DFT results

DFT-HSE06 run on Hf5Ru4Zn [P4/mmm], (110) surface, 9.1 Å film finished: calculated E_gap = 0.00 eV
DFT (LDA) run on SrGeSe3 [C2/m], (001) surface, 14.1 Å film finished: calculated E_gap = 1.29 eV
DFT-HSE06 run on monoclinic Ca2Au2Al(100) [C2/c], 4.9 Å film finished: calculated E_gap = 0.00 eV
DFT-PBEsol run on orthorhombic Ti3Ru(010) [Immm], 4.4 Å film finished: calculated E_gap = 0.00 eV
DFT-HSE06 run on tetragonal Sr2Ca2Mg(100) [I4/mmm], 8.3 Å film finished: calculated E_gap = 0.00 eV
HSE03 run on TiMo4S8Se2 [Cm] finished: calculated E_gap = 0.00 eV
DFT-r2SCAN run on tetragonal Nb3Ge2(100) [P4/mbm], 13.6 Å film finished: calculated E_gap = 0.00 eV
DFT-HSE06 run on SrCa3Ge2S8 [C2] finished: calculated E_gap = 3.27 eV
OFR2 run on hexagonal LaNi3Si2 [P6_3/mmc] finished: calculated E_gap = 0.00 eV
rVV10 run on orthorhombic In2SeS [Imm2], 2D form, 2 layers finished: calculated E_gap = 0.91 eV
DFT-HSE06 run on CaNiIn2 [Cmcm] finished: calculated E_gap = 0.00 eV
GW (G0W0@PBEsol) run on GeSbF5 [P1] finished: calculated E_gap = 6.71 eV
DFT-HSE06 run on orthorhombic MnCo5Ni4 [Pmmm] finished: calculated E_gap = 0.00 eV
DFT-HSE06 run on trigonal ZrTi2Te6 [P-31m], 2D form, 1 layer finished: calculated E_gap = 0.00 eV
SCAN+rVV10 run on NiHfAs2, thin (001)-oriented layer, about 13 Å thick (on the ordered crystal's own axes), with Bi for the outermost As finished: calculated E_gap = 0.00 eV
HSE12s run on Nb3Al2 [P4/mbm], (100) surface, 7.0 Å film finished: calculated E_gap = 0.00 eV
HSEsol run on GeSi5C2 [P3m1], (11-20) surface, 6.7 Å film finished: calculated E_gap = 0.51 eV
HISS run on tetragonal CaPdBN(100) [P4/nmm], 13.1 Å film finished: calculated E_gap = 0.38 eV
DFT-HSE06 run on monoclinic InGaPSb(010) [Cm], 10.6 Å film finished: calculated E_gap = 1.35 eV
DFT-HSE06 run on monoclinic Mg3Rh2Zn4(100) [C2/m], 16.6 Å film finished: calculated E_gap = 0.00 eV
r2SCAN+rVV10 run on monoclinic Sr2PbSnO6(010) [P2_1/c], 5.9 Å film finished: calculated E_gap = 1.74 eV
vdW-DF-cx run on hexagonal Mg6MnGa2 [P-62m] (remark: not the ground state) finished: calculated E_gap = 0.00 eV
DFT-HSE06 run on tetragonal La2Rh2Pd(100) [P4/mbm], 3.7 Å film finished: calculated E_gap = 0.00 eV
DFT-PBEsol run on monoclinic Cs3TlK4S4 [Pm] finished: calculated E_gap = 2.21 eV
DFT-PBEsol run on monoclinic Ag3Cd2BiO6 [C2/m] finished: calculated E_gap = 0.00 eV
DFT-HSE06 run on monoclinic CdSn2O2Br2 [C2/m], 2D form, 1 layer finished: calculated E_gap = 3.35 eV
DFT-PBEsol run on Hf3RhCo2Al3, (10-10) film, about 12 Å thick (on the ordered crystal's own axes), with Zr for the outermost Hf finished: calculated E_gap = 0.00 eV
DFT-HSE06 run on triclinic RbSnCl2I [P-1] finished: calculated E_gap = 2.65 eV
DFT-PBEsol run on trigonal MgYNi2Ga2 [P-3m1] finished: calculated E_gap = 0.00 eV
evGW@r2SCAN run on trigonal BaCaAsP [P3m1] finished: calculated E_gap = 1.13 eV
HSEsol run on orthorhombic dinickel silicide(010) [Pmmn], 7.5 Å film finished: calculated E_gap = 0.00 eV; vs measured: bulk Ni2Si (Pnma): band gap 0 eV (metallic, no gap)
DFT-HSE06 run on tetragonal BaPtGe3(100) [I4mm], 9.1 Å film finished: calculated E_gap = 0.00 eV